Simulation summary

Q: What does DFT-PBEsol give for the band of the bend of OH bonded to Ga (mixed with the bend of OH bonded to two Zn; one mode per cell) at the reacting site before the step O-SiH2(NEt2)* + H2O → O-SiH2(OH)* + HNEt2 (earlier: SiH2(NEt2)2 binds at O-H and loses NEt2 as HNEt2) on a-InGaZnO4 with 6.9 surface OH sites per nm² (1.2 nm² cell) (remark: not checked against measurements; one small patch, and a learned potential made the glass)?
A: The IR intensity per cell with the field normal to the surface is 4.0 km/mol.

Q: What does rev-vdW-DF2 give for the band of the C-H stretch of CH3 bonded to Mo and Si (the lower in wavenumber of 2 such; 2 modes per cell) at the reacting site before the step Cl* + SiMe3* → SiMe3Cl (earlier: SiMe3Cl dissociates at its bond to Cl) on bare Mo(110) (1.1 nm² cell) (remark: not checked against measurements)?
A: The IR intensity per cell with the field normal to the surface is 0.4 km/mol.